Formula, Case, Method, Remark, "Base-10 logarithm of the per-site net rate in s⁻¹ at 150 °C, assuming no competing reactions", "Base-10 logarithm of the per-site net rate in s⁻¹ at 250 °C, assuming no competing reactions", "Base-10 logarithm of the per-site net rate in s⁻¹ at 350 °C, assuming no competing reactions"
"methylated a-SiO2 representing SiOCH, with surface densities of 2.8 nm⁻² for Si-CH3 and 1.4 nm⁻² for OH", "reaction [C10H22Si]H* + RuO4 → [C10H22Si]ORuO2(OH)* at a full inhibitor layer of (dimethylamino)dimethyl(octyl)silane (bound by SiMe2(nOct)(NMe2) + H* → SiC10H23* + C2H7N; 0.7 per nm²), 1.45 nm² cell, gas at 10 Pa", transition-state theory on HSE06-D3(BJ)//r²SCAN+rVV10, "not checked against measurements; its electronic state is in doubt; one patch of a glass that a learned potential made; the product can fall back, so it assumes a further step that takes 1 s; the slab may have a lower form; with estimated vibrations", -4.3, -3.3, -2.6